Calculated properties

| Crystal | Space group | Functional | Result |
|---|---|---|---|
| CuCdAlS₃ | Cm | r2SCAN-L | me* 0.20 m_e |
| Ni₂AuAg₃ | P4/mmm | WC | D(E) averaged from about 0.2 eV below to about 0.2 eV above EF 1.048 states/eV per atom; spin polarization around the Fermi energy -39.93 %; highest spin moment of any atom 0.216 μB |
| Nb₂MnVPt₄ | Cmmm | HSE06 hybrid DFT | calculated bandgap 0.0 eV |
| CoSiN₂ | P6₃/mmc | r2SCAN meta-GGA | D(E) averaged from about 0.2 eV below to about 0.2 eV above EF 0.725 states/eV per atom |
| CuAuAl2S4 | I-4 | r2SCAN meta-GGA | me* 0.22 m_e |
| PbHg₂ZnS₄ | R3m | r2SCAN+rVV10 | hole effective mass mh* harmonically averaged over directions 0.427 m_e |
| ordered LaSe₀.₇₅S₀.₂₅At | Cm | SCAN+rVV10 | E_f -2.1 eV atom⁻¹ |
| ordered Rb₀.₅Cs₀.₅ZnP | P-3m1 | DFT (PBEsol) | mean atomic volume 26 Å³/atom |